Calculated properties

Q: What does GGA-PBEsol give for the band of the Si-O stretch of OH bonded to Si (mixed with the bend of OH bonded to Si; motion of the slab's own bonds; the higher in wavenumber of 2 such; one mode per cell) at the reacting site before the step O-SiMe3* + ZrCp(NMe2)3 → O-Zr(C5H5)(NMe2)2* + SiMe3(NMe2) (earlier: SiMe3(NMe2) binds at O-H and loses NMe2 as HNMe2) on hydroxylated (101) face of α-cristobalite SiO2 with 4.9 OH nm⁻² present as single silanols (cell area 1.6 nm²) (remark: not checked against measurements; rough, from few k-points)?
A: The infrared intensity (per cell, summed over both in-plane directions) is 39 km/mol.